rhombohedral CsBaSrO6I (R3) by GGA-PBEsol => static εr 12
monoclinic Cd6Te5Se (Cm), under biaxial strain of +2.25% in the (010) plane by HSE (remark: without LO-TO splitting) => maximum zone-center phonon frequency (no LO-TO splitting) 162 cm-1
BaSrZn2SiSn (P3m1) by PET-MAD-S 1.6 (machine-learned potential) => G_Hill 33.97 GPa, Young's modulus (Voigt–Reuss–Hill average) 81.78 GPa, C11 105.5 GPa, C12 23.34 GPa, C13 24.47 GPa, C33 66.97 GPa
tetragonal Au3SbSe4 (I-42m) by r²SCAN+SOC => computed E_gap 0.0 eV
orthorhombic PbSnSeTe (Amm2) by LDA => average volume per atom 28 A^3/atom
tetragonal LaPdGeP (P4/nmm) by GGA-PBEsol (remark: without LO-TO splitting) => maximum zone-center phonon frequency (no LO-TO splitting) 386 cm-1
MoNb3C2N2 (P4/mmm) by GGA-PBEsol => lowest optical-branch frequency at the BZ center (negative for an imaginary mode) -149.5 cm-1
trigonal RhCuAl4 (P3m1) by HSE03 => computed E_gap 0.0 eV
tetragonal Sc2HfCu (P4/mmm), +1% uniaxial deformation along [001], cell otherwise fixed by MACE-MPA-0 (machine-learned potential) => strain-induced change in total energy 0.572 meV per atom, stress along the uniaxial loading direction (positive for tension) 0.907 GPa
Hg3Zn2Te5 (I-4m2), +1.2% uniaxial strain along [001] by B3PW91 => computed E_gap 0.9 eV
Sr2Au2ZnSi5 (Amm2), -0.5% uniaxial strain along [100] by mBEEF => average volume per atom 19 A^3/atom
orthorhombic ordered Mg0.5Zn0.5O (Cmmm) by GGA-PBEsol => average volume per atom 12 A^3/atom
tetragonal LaW2Al4 (I4/mmm) by r²SCAN => formation enthalpy -0.2 eV per atom
hexagonal Y3Sc3RhSi2 (P-62m) by HSE12 => computed E_gap 0.0 eV
monoclinic ZrVS4 (P2/m) by BEEF-vdW (remark: doubtful: it relaxed to a cell whose proportions differ from the given one's by over 8%) => magnetic moment per atom 0.2 Bohr magnetons per atom
KNa2LaI6 (R3) by r²SCAN => formation enthalpy -1.8 eV per atom
rhombohedral Ca2Cu3Sb (R-3m), lattice parameters set to Ca2Pd3Sb values by GGA-PBEsol => density of states within about 0.2 eV of the Fermi energy 0.511 states/eV per atom, orientationally averaged unscreened plasma frequency 4.407 eV, bare in-plane plasma frequency ωp,ab 3.661 eV, free-carrier plasma energy in the c direction 5.609 eV, orientation-averaged ρλ product 15.05 10⁻¹⁶ Ω m², ρ0λ within the basal plane 19.60 10⁻¹⁶ Ω m²
tetragonal Ag2CdGeS4 (I-4), under biaxial strain of +2.25% in the (001) plane by GGA-PBEsol => average volume per atom 23 A^3/atom
tetragonal Ag2ZnPbTe4 (I-4) by GAM => average volume per atom 37 A^3/atom
zinc-blende HgS, strained +3.6% in shear between [110] and [001] by PET-OMAD-S (machine-learned potential) => strain-induced change in total energy 2.381 meV per atom, shear component of the stress tensor 0.821 GPa
tetragonal NbRhPtZn (I-4m2) by r²SCAN => formation enthalpy -0.6 eV per atom
tetragonal Cd4SnTe5 (I4/mmm), lattice parameters set to Ca4SnTe5 values by r²SCAN => average nearest-neighbour interatomic distance 3.142 Å, ⟨dNN⟩ (Cd site, 6-fold coordination) 3.190 Å
hexagonal RhB by HISS => density of states within about 0.2 eV of the Fermi energy 0.087 states/eV per atom
cubic Rb2VMnF6 (Fm-3m) by HSE (remark: without LO-TO splitting) => maximum zone-center phonon frequency (no LO-TO splitting) 491 cm-1